Computed values

rhombohedral InNiO3 [R3c], (11-20)-oriented surface, 5.2 Å thick layer by HISS -> magnetic moment per atom 0.20 Bohr magnetons per atom
cotunnite-type manganese(II) fluoride by HSE06 hybrid DFT (remark: not the ground state) -> magnetic moment per atom 1.67 Bohr magnetons per atom